Calculated properties

Tellurium on a lattice site in diamond-cubic Ge was studied in HSE (remark: further charges may be stable), where its transition level above valence band (+2/+1) equals 0.51 eV and its transition level below conduction band (+2/+1) equals 0.25 eV. In the lab, Ge (Fd-3m) shows a defect level below the conduction band of 0.3 eV (for Te, double donor, second ionization) and a defect level below the conduction band of 0.3 eV (for Te, double donor, deeper level).

Within HSE, Zr on Tm's site in Tm3B5O12 [Pmna] (site 4e at 0.13 0 0) (remark: 4f levels left out) is found to have a transition level above valence band (0/-1) of 7.01 eV and a transition level below conduction band (0/-1) of 0.16 eV.

A fluorine interstitial defect in rutile (TiO2) was studied in r2SCAN with HSE06 band edges, where its transition level above valence band (+1/-1) equals 1.78 eV and its transition level below conduction band (+1/-1) equals 1.61 eV.

Within DD-RSH-CAM, a native tin interstitial in herzenbergite (SnS) is found to have a transition level above valence band (+4/+3) of 0.13 eV, a transition level below conduction band (+4/+3) of 0.95 eV, a transition level above valence band (+3/+2) of 0.15 eV, a transition level below conduction band (+3/+2) of 0.93 eV, a transition level above valence band (+2/0) of 0.74 eV and a transition level below conduction band (+2/0) of 0.35 eV.

Sn on Ga's site in BaGa2Si2O8 [C2/c] (site 8f at 0.08 0.12 0.53) was studied in r2SCAN with HSE06 band edges, where its transition level above valence band (+1/0) equals 4.20 eV, its transition level below conduction band (+1/0) equals 1.80 eV, its transition level above valence band (0/-1) equals 4.21 eV and its transition level below conduction band (0/-1) equals 1.79 eV.

Sb vacancy in SrMg2Sb2 [P-3m1] was studied in DD-RSH-CAM (remark: further charges may be stable), where its transition level above valence band (+2/+1) equals 0.14 eV and its transition level below conduction band (+2/+1) equals 1.47 eV.

Niobium at the zirconium position in SrZr4(AsO4)6 [R-3] (site 6c at 0 0 0.36) was studied in r2SCAN with HSE06 band edges, where its transition level above valence band (+1/-1) equals 4.00 eV, its transition level below conduction band (+1/-1) equals 2.41 eV, its transition level above valence band (-1/-3) equals 4.80 eV and its transition level below conduction band (-1/-3) equals 1.60 eV.

A missing arsenic atom in chalcopyrite CdSiAs2 was studied in HSE (remark: further charges may be stable), where its transition level above valence band (+3/+1) equals 0.02 eV, its transition level below conduction band (+3/+1) equals 1.41 eV, its transition level above valence band (+1/0) equals 0.33 eV, its transition level below conduction band (+1/0) equals 1.10 eV, its transition level above valence band (0/-1) equals 0.43 eV and its transition level below conduction band (0/-1) equals 1.00 eV.

Within r2SCAN with HSE06 band edges, a native boron interstitial in MgB2C2 [Cmce] (remark: further charges may be stable) is found to have a transition level above valence band (+3/+1) of 0.68 eV, a transition level below conduction band (+3/+1) of 1.22 eV, a transition level above valence band (+1/0) of 0.98 eV, a transition level below conduction band (+1/0) of 0.92 eV, a transition level above valence band (0/-1) of 1.19 eV and a transition level below conduction band (0/-1) of 0.70 eV.

An oxygen interstitial defect in rhombohedral GeTe was studied in DD-RSH-CAM (remark: further charges may be stable), where its transition level above valence band (0/-2) equals 0.01 eV and its transition level below conduction band (0/-2) equals 0.56 eV.

Within r2SCAN with HSE06 band edges, Si on V's site in tetragonal zircon BiVO4 [I41/amd] (remark: further charges may be stable) is found to have a transition level above valence band (0/-1) of 0.34 eV.

Within r2SCAN with HSE06 band edges, a native nitrogen interstitial in ordered Ga0.75Al0.25N [Pm] (remark: further charges may be stable) is found to have a transition level above valence band (+3/+2) of 0.22 eV and a transition level above valence band (+2/+1) of 0.27 eV.

Within HSE, a native nitrogen interstitial in antiperovskite Ca3BiN is found to have a transition level above valence band (+1/0) of 0.39 eV, a transition level below conduction band (+1/0) of 0.66 eV, a transition level above valence band (0/-1) of 0.59 eV and a transition level below conduction band (0/-1) of 0.46 eV.

Mn on Mo's site in Bi2Mo3O12 [P21/c] (site 4e at 0.26 0.13 0.8) was studied in r2SCAN with HSE06 band edges, where its transition level above valence band (+1/0) equals 1.27 eV and its transition level below conduction band (+1/0) equals 2.42 eV.

As on Te's site in OsTe2 [Pnnm] was studied in DD-RSH-CAM, where its transition level above valence band (0/-1) equals 0.01 eV and its transition level below conduction band (0/-1) equals 0.98 eV.

W on Ta's site in Ag2Ta4O11 [R-3c] (site 6b at 0 0 0) was studied in r2SCAN with HSE06 band edges, where its transition level above valence band (+1/0) equals 3.33 eV, its transition level below conduction band (+1/0) equals 0.80 eV, its transition level above valence band (0/-1) equals 3.51 eV, its transition level below conduction band (0/-1) equals 0.62 eV, its transition level above valence band (-1/-2) equals 3.75 eV and its transition level below conduction band (-1/-2) equals 0.38 eV.

Within HSE, Zr on In's site in ZnIn2SnP4 [I-42m] (remark: further charges may be stable) is found to have a transition level above valence band (+1/0) of 1.13 eV and a transition level below conduction band (+1/0) of 0.33 eV.

Within r²SCAN, niobium at the zinc position in glassy O0.5714In0.1429Ga0.1429Zn0.1429 (mean over sites) (remark: the same calculation in HSE06 failed its lab check; a learned potential made the glass; only 1 of 6 sites gave a value) is found to have a transition level above valence band (+2/+1) of 1.14 eV.

Pd on W's site in 2H-WSe2 [P63/mmc] was studied in r2SCAN+rVV10 with HSE06 band edges, where its transition level above valence band (-1/-2) equals 1.39 eV and its transition level below conduction band (-1/-2) equals 0.11 eV.

Within HSE, interstitial H in SrCa3Ge2 [Pmc21] is found to have a transition level above valence band (+1/-1) of 0.25 eV and a transition level below conduction band (+1/-1) of 0.57 eV.

A missing titanium atom in TiSnO4 [I41md] was studied in r2SCAN with HSE06 band edges, where its transition level above valence band (-3/-4) equals 1.40 eV and its transition level below conduction band (-3/-4) equals 2.03 eV.

As on S's site in TiS3 [P21/m] (site 2e at 0.03 0.25 0.82) was studied in DD-RSH-CAM, where its transition level above valence band (0/-1) equals 0.64 eV and its transition level below conduction band (0/-1) equals 0.53 eV.

Within DD-RSH-CAM, vanadium at the lithium position in LiInMo3O8 [P3m1] (remark: further charges may be stable) is found to have a transition level above valence band (+3/+2) of 0.22 eV, a transition level below conduction band (+3/+2) of 2.92 eV, a transition level below conduction band (+2/+1) of 1.35 eV and a transition level below conduction band (+1/0) of 0.58 eV.

Silicon at the aluminum position neighboring a hydrogen interstitial defect in rhombohedral perovskite LaAlO3 was studied in PBE0 (remark: Si_Al–H_i(+2) is lower with its parts further apart), where its transition level above valence band (+2/0) equals 4.45 eV.